Crystal  System  Functional  Remark  C_Q(⁷¹Ga) [MHz]
amorphous multicomponent oxide with In, Ga and Zn cations in a mole ratio of 3:2:1  Ga atom (bonded to 5 O; 3.10 Å from the defect) at an O vacancy holding two H (charge 0; as two H on metals; the missing O was bonded to 1 In, 1 Ga and 1 Zn; nearest metals Ga at 1.8 Å, Zn at 1.9 Å, In at 2.2 Å, Ga at 3.2 Å and Ga at 3.5 Å)  HSE06 on r²SCAN geometries  such values missed their lab check; a learned potential made the glass; the sign means little, as η is near 1  25.2
In-Ga-O in the amorphous phase (In:Ga at. ratio 1:5)  Ga atom (bonded to 4 O at 1.77 to 1.88 Å), quenched sample no. 4, free of defects  HSE06 on r²SCAN geometries  such values missed their lab check; a learned potential made the glass  -17.1